We ran hybrid DFT (HSE06) on O at an interstitial site neighboring H at an interstitial site in β-silicon nitride [P63/m] (charge 0, spin 1/2, about C1 symmetry, nucleus: N with 3 Si at 1.74 Å, 2.53 Å from the atom with the most spin) (remark: this charge is never the stable one) and found that its isotropic hyperfine parameter A_iso of ¹⁴N is 2.80 MHz, its ¹⁴N dipolar HFCC A_dip (A∥ = A_iso + 2A_dip) is 3.07 MHz, its CQ(¹⁴N) is -2.39 MHz, its ηQ is 0.07, its spin-up minus spin-down electron count in the atom's Voronoi cell is 0.050 electrons and its net s-electron spin within the atom's projector augmented-wave sphere is 0.002 electrons.

When N on O's site in HfO2 [Pca21] (charge +2, spin 1/2, on the O site with 3 Hf at a mean 2.10 Å, about C1 symmetry, nucleus: N with 1 O at 1.39 Å and 2 Hf at 2.10 to 2.20 Å, part of the defect and with the most spin) is calculated with hybrid DFT (HSE06) (remark: the electron may be partly the host's own), the isotropic hyperfine parameter A_iso of ¹⁴N is 29.5 MHz, the ¹⁴N dipolar HFCC A_dip (A∥ = A_iso + 2A_dip) is 39.4 MHz, the CQ(¹⁴N) is -7.12 MHz, the ηQ is 0.51, the spin-up minus spin-down electron count in the atom's Voronoi cell is 0.761 electrons and the net s-electron spin within the atom's projector augmented-wave sphere is 0.020 electrons.

We ran hybrid DFT (HSE06) on interstitial C next to interstitial N in 4H-SiC [P63mc] (4H polytype, charge 0, spin 1/2, about C1 symmetry, nucleus: N with 1 C at 1.43 Å and 2 Si at 1.65 to 1.72 Å, part of the defect, 2.22 Å from the atom with the most spin) (remark: this charge is never the stable one) and found that its isotropic hyperfine parameter A_iso of ¹⁴N is -0.01 MHz, its ¹⁴N dipolar HFCC A_dip (A∥ = A_iso + 2A_dip) is -0.29 MHz, its spin-up minus spin-down electron count in the atom's Voronoi cell is 0.011 electrons and its p-projected spin magnetization within the atom's PAW sphere is 0.003 electrons.

We ran PBEsol on HSE06 geometries on a vacancy of N next to interstitial H in wurtzite AlN [P63mc] (charge +1, spin 1/2, about C1 symmetry, nucleus: N with 4 Al at 1.86 to 1.89 Å, 1.86 Å from the atom with the most spin, mean of 2 alike) (remark: this charge is never the stable one) and found that its isotropic hyperfine parameter A_iso of ¹⁴N is 16.3 MHz, its ¹⁴N dipolar HFCC A_dip (A∥ = A_iso + 2A_dip) is 2.21 MHz and its spin-up minus spin-down electron count in the atom's Voronoi cell is 0.050 electrons.

We ran hybrid DFT (HSE06) on O at the N position in zinc-blende boron nitride (charge 0, spin 1/2, about Td symmetry, nucleus: N with 4 B at 1.56 to 1.57 Å, 2.98 Å from the atom with the most spin, mean of 6 alike) (remark: this charge is never the stable one; may not be the lowest state of this charge; not fully relaxed; the cell is far too small for this state) and found that its isotropic hyperfine parameter A_iso of ¹⁴N is 14.6 MHz, its ¹⁴N dipolar HFCC A_dip (A∥ = A_iso + 2A_dip) is -0.02 MHz, its CQ(¹⁴N) is -0.03 MHz, its spin-up minus spin-down electron count in the atom's Voronoi cell is 0.004 electrons and its net s-electron spin within the atom's projector augmented-wave sphere is 0.004 electrons.

We ran hybrid DFT (HSE06) on N at the O position in cubic yttria (charge 0, spin 1/2, about C1 symmetry, nucleus: N with 4 Y at 2.29 to 2.42 Å, part of the defect and with the most spin) and found that its isotropic hyperfine parameter A_iso of ¹⁴N is 12.2 MHz, its ¹⁴N dipolar HFCC A_dip (A∥ = A_iso + 2A_dip) is 35.9 MHz, its CQ(¹⁴N) is 6.54 MHz, its ηQ is 0.16, its spin-up minus spin-down electron count in the atom's Voronoi cell is 0.862 electrons and its net s-electron spin within the atom's projector augmented-wave sphere is 0.015 electrons.

We ran r2SCAN on HSE06 geometries on F on N's site next to a vacancy of Ga in wurtzite GaN [P63mc] (charge +1, spin 1, about Cs symmetry, nucleus: N with 3 Ga at 1.92 to 1.93 Å, with the most spin, mean of 2 alike) (remark: the ground state is unsure; in a test radical the isotropic part was over 25% off the all-electron value) and found that its isotropic hyperfine parameter A_iso of ¹⁴N is 29.0 MHz and its ¹⁴N dipolar HFCC A_dip (A∥ = A_iso + 2A_dip) is 17.8 MHz.

We ran hybrid DFT (HSE06) on N on O's site next to N on O's site in α-Al2O3 [R-3c] (charge +1, spin 1/2, about C1 symmetry, nucleus: N with 1 N at 1.42 Å and 3 Al at 1.86 to 2.01 Å, part of the defect, 1.42 Å from the atom with the most spin) and found that its isotropic hyperfine parameter A_iso of ¹⁴N is 4.32 MHz, its ¹⁴N dipolar HFCC A_dip (A∥ = A_iso + 2A_dip) is 14.2 MHz, its spin-up minus spin-down electron count in the atom's Voronoi cell is 0.253 electrons, its net s-electron spin within the atom's projector augmented-wave sphere is 0.005 electrons and its p-projected spin magnetization within the atom's PAW sphere is 0.167 electrons.